DFT results

crystal & symmetry & case & method & energy measured from that of the P-6m2 ordering with an unlike-pair fraction of 38% [meV atom⁻¹] \\
\hline
hexagonal K₃Cl₂Br & P-6m2, no. 187 & 19% unlike-species pairs, P-6m2 ordering & MACE-MPA-0+D3(BJ) (machine-learned potential) & 0.525 \\